Formula & Symmetry & Case & Theory & Remark & Result \\
\hline
excess Ir atom dissolved in OSG (SiCOH) with 1 methyl : 3 Si & - & net charge 0, mean of the cells & r²SCAN & not checked against measurements; the glass is a bond-switching model; a lower path may be missing & barrier to migrate 10 Å from its lowest site 2.33 eV \\
AlN(0001) with 0.75 F per top-layer Al atom & - & surface Al atom (bonded to F and 3 N; 1.7 Å below the adsorbate-free surface's top heavy atom; one of 3 alike) beside intact adsorbed ZnEt2, θ = 1.00 nm⁻² & HSE06 ΔSCF on r2SCAN+rVV10 geometries & its lab check passed, but had no case like this; the slab has an unscreened polarization field; the slab's own field lowers the top's lines by roughly 0.55 eV against the substrate's; at best metastable, as a reacted form is lower; a bond of the surface opens & core-level Al 2p3/2 binding-energy shift (relative to the substrate's own line) -0.34 eV \\
Au & #225 & substitutional Al solute on the Au site at a coherent (111) twin boundary & r2SCAN (VASP) & not checked against measurements & segregation energy (on the site nearest the fault plane, negative if bound) -0.016 eV \\
Al3Sc & Pm-3m & randomly placed Ru atoms on Al sites, 2.9 per 100 lattice sites, or 4% of the Al sites & GGA-PBEsol & - & shortest distance from Ru to the nearest Ru 3.00 Å; shortest distance from Ru to the nearest Sc 2.82 Å; shortest distance from Ru to the nearest Al 2.68 Å; shortest distance from Sc to the nearest Sc 4.00 Å; shortest distance from Sc to the nearest Al 2.77 Å; shortest distance from Al to the nearest Al 2.68 Å \\
WS$_2$ (monolayer) & - & one impact of a neutral 25 eV Ar atom, normal incidence, impact line 0.49 Å from a top S atom and 1.42 Å from a W atom 1.6 Å below the top, slab at 0 K & r2SCAN molecular dynamics & one trajectory, not a mean & kinetic energy of the atoms that stay (at the run's end, after 639 fs) 8.23 eV; gain in potential energy (at the run's end, after 639 fs) 7.50 eV; energy carried off by the damping that stands for the surrounding solid (at the run's end, after 639 fs) 4.29 eV \\
GaN (P63mc) at a doping level of 1.2×10²¹ cm⁻³ (2.78% substitution of Ga by Hf) & - & periodically doped with neutral impurities, r2SCAN cell parameters from before doping, excluding SOC & LAK on r2SCAN geometries & not checked against measurements & mean energy of the Hf d level in the conduction band (above the valence band edge) 4.93 eV; bottom of the Hf d level in the conduction band (above the valence band edge) 4.71 eV; top of the Hf d level in the conduction band (above the valence band edge) 5.39 eV; filling of the Hf d level in the conduction band 0.0 %; share on Hf of the Hf d level in the conduction band 49 % \\
α-quartz GeO$_2$ & - & complex of P replacing Ge and a Ge vacancy, charge -3, atom: Ge with 5 O at 1.80 to 1.90 Å and 1 Ge at 2.68 Å, 1.9 Å from the defect & r²SCAN & - & Bader charge of Ge (ground state) 2.49 e; change in the Bader charge of Ge (from the perfect crystal) -0.03 e \\
bare Ta(110) surface & - & surface Ta atom (bonded to 10 Ta, and to Cl and Hf of the adsorbate; level with the adsorbate-free surface's top heavy atom; one of 2 alike) beside the adsorbed product of the step HfCl4 → HfCl3* + Cl*, θ = 0.81 nm⁻² & r2SCAN on r2SCAN+rVV10 geometries & the product may have lower forms & Bader charge of Ta (ground state) -0.02 e; Bader charge of Ta (with the core hole, counting its charge) -0.77 e \\